Simulation summary

| compound | space group | case | functional | remark | result |
|---|---|---|---|---|---|
| RbLi2BiCl6 | R-3, #148 | - | DFT (LDA) | - | harmonic mean of the directional hole effective masses 2.948 mₑ |
| Sc3Rh4Zn | R-3m, #166 | - | DFT (PBEsol) | - | volume 15.3 A^3/atom |
| TaIr2Cu | I4/mmm | (100) surface, 5.9 Å film | DFT (r2SCAN) | - | mean nearest-neighbour distance 2.631 Å; z_max − z_min of the slab's atomic positions 4.219 Å; smallest interatomic separation 2.593 Å |
| Cu5Sb | - | slab cut parallel to the (010) plane, approximately 8 Å thick, with Pb on the outermost Sb sites | HISS | - | calculated band-gap energy 0.00 eV |
| Hf3Ni2Ge3 | Cmcm, #63 | - | optB86b-vdW | - | electronic DOS in a window of about ±0.4 eV centered on the Fermi energy 0.536 states/eV per atom |
| Ti4GaGeN2 | P-6m2, #187 | - | PET-OMAD-S (machine-learned potential) | without LO-TO splitting | ω_max(Γ) 605 cm⁻¹ |
| ordered Cd0.75Zn0.25Te(010) | Pmc21, #26 | slab thickness = 15.6 Å | bond-order (force field) | - | surface energy per unit area 0.50 J/m² |
| ScPS4 (scandium thiophosphate) | - | neutral V(S) (site 2 of 4) in a sheet, 36-atom supercell, elemental reference states | hybrid DFT (HSE06) | - | defect formation enthalpy ΔHf 1.29 eV |